| crystal | space group | system | theory | remark | result |
|---|---|---|---|---|---|
| cubic BAs | F-43m, No. 216 | H_{i}–As_{B} center, charge +1, C3v symmetry, local vibrational mode: the highest of 2, mainly a stretch of As-H | r2SCAN meta-GGA | the cell may be too small | H→D isotope shift of the defect's harmonic vibrational frequency -596.4 1/cm; ratio of harmonic wavenumbers before and after replacing the H atom in the defect with deuterium 1.407 |
| cuprite (Cu2O) | - | H_{i}–Na_{Cu} center, charge +1, C1 symmetry, local vibrational mode: the 4th highest of 6, mostly of atoms other than the defect's H, in a phonon gap | r2SCAN meta-GGA | its lab check passed, but had no case like this; the structure may be metastable in r2SCAN | H→D isotope shift of the defect's harmonic vibrational frequency -13.8 1/cm; ratio of harmonic wavenumbers before and after replacing the H atom in the defect with deuterium 1.031; harmonic wavenumber shift Δν for ¹⁸O-for-¹⁶O substitution at one oxygen atom 0.98 Å from the defect's hydrogen -17.8 1/cm |
| HfZrO4 | Pc, No. 7 | O_{i}–Si_{Hf} center, polar orthorhombic phase, Hf and Zr in alternate (001) planes, charge +2, at a 4-fold site of O, C1 symmetry, local vibrational mode: the 2nd highest of 5 | r2SCAN meta-GGA | its lab check passed, but had no case like this | harmonic vibrational frequency shift on substituting ³⁰Si for the defect's ²⁸Si -12.1 1/cm; harmonic wavenumber shift Δν for ¹⁸O-for-¹⁶O substitution at one oxygen atom 1.63 Å from the defect's silicon -17.7 1/cm |
| wurtzite GaN | P6_3mc, No. 186 | Si_{Ga}–Be_{Ga} center, charge 0, Cs symmetry, local vibrational mode: the highest of 9, mainly a stretch of N-Si | r2SCAN meta-GGA | - | harmonic vibrational frequency shift on substituting ³⁰Si for the defect's ²⁸Si -6.2 1/cm; harmonic ¹⁴N → ¹⁵N isotope shift for an N atom 1.76 Å from the defect Si atom -14.4 1/cm |
| HfO2 | Pca21 | C on O's site next to Si on Hf's site, charge +2, at a 4-fold site of O, C1 symmetry, local vibrational mode: the 3rd highest of 3, shared by the defect's C and Si | r2SCAN meta-GGA | its lab check passed, but had no case like this; the structure may be metastable in r2SCAN | harmonic isotopic shift Δν relative to ¹²C on ¹³C labeling of the defect's C atom -11.3 1/cm; harmonic vibrational frequency shift on substituting ³⁰Si for the defect's ²⁸Si -3.5 1/cm; harmonic wavenumber shift Δν for ¹⁸O-for-¹⁶O substitution at one oxygen atom 1.46 Å from the defect's carbon -10.6 1/cm |
| hexagonal La2O3 | P-3m1, No. 164 | V_{La}–Si_{La} center, charge -2, C1 but nearly Cs symmetry, local vibrational mode: the 2nd highest of 5, mainly a stretch of O-Si | r2SCAN meta-GGA | its lab check passed, but had no case like this | harmonic vibrational frequency shift on substituting ³⁰Si for the defect's ²⁸Si -7.4 1/cm; harmonic wavenumber shift Δν for ¹⁸O-for-¹⁶O substitution at one oxygen atom 1.65 Å from the defect's silicon -27.7 1/cm |
| C | Fd-3m | B on C's site next to interstitial C, charge 0, C1 but nearly Cs symmetry, local vibrational mode: the 2nd highest of 2, mainly a stretch of C-C | r2SCAN meta-GGA | - | harmonic isotopic shift Δν relative to ¹²C on ¹³C labeling of the defect's C atom -12.5 1/cm; harmonic frequency shift on substituting ¹³C for ¹²C at a neighbouring site 1.35 Å from the defect C atom -29.7 1/cm |
| rutile SnO2 | - | H_{i}–N_{O} center, charge 0, Cs symmetry, local vibrational mode: the 4th highest of 4, in a phonon gap | r2SCAN meta-GGA | its lab check passed, but had no case like this | H→D isotope shift of the defect's harmonic vibrational frequency -8.3 1/cm; ratio of harmonic wavenumbers before and after replacing the H atom in the defect with deuterium 1.020; Δω_harm (¹⁴N → ¹⁵N at the defect N) -8.6 1/cm |
| zinc-blende GaP | F-43m | Cd on Ga's site next to O on P's site, charge -2, Cs symmetry, local vibrational mode: the only one | r2SCAN meta-GGA | - | harmonic ¹⁶O → ¹⁸O isotope shift for the defect O atom -33.4 1/cm |
| bixbyite In2O3 | - | V_{In}–Si_{In} center, charge -2, C1 symmetry, local vibrational mode: the 3rd highest of 4 | r2SCAN meta-GGA | its lab check passed, but had no case like this | harmonic vibrational frequency shift on substituting ³⁰Si for the defect's ²⁸Si -9.7 1/cm |
| rhombohedral LaAlO3 | R-3c, No. 167 | H_{i}, charge -1, Ci symmetry, local vibrational mode: the 3rd highest of 3 | r2SCAN meta-GGA | - | H→D isotope shift of the defect's harmonic vibrational frequency -286.9 1/cm; ratio of harmonic wavenumbers before and after replacing the H atom in the defect with deuterium 1.354 |
| zincite (ZnO) | - | S_{O}–N_{O} center, charge +2, C1 symmetry, local vibrational mode: the 4th highest of 4, an asymmetric Zn-S-Zn stretch, in a phonon gap | r2SCAN meta-GGA | its lab check passed, but had no case like this | Δω_harm (¹⁴N → ¹⁵N at the defect N) -0.4 1/cm; Δω_harm (³²S → ³⁴S, defect S atom) -2.8 1/cm |